DFT results

At the r2SCAN+U shifted to the HSE06 gap level, NaMgVCl6 in No. 163 shows a refractive index at 589 nm (across c) of 1.80 and a refractive index at 589 nm (along c) of 1.77.
At the r2SCAN+rVV10 shifted to the HSE06 gap level, Sr2PI in R-3m shows a refractive index at 589 nm (across c) of 2.55 and a refractive index at 589 nm (along c) of 2.50.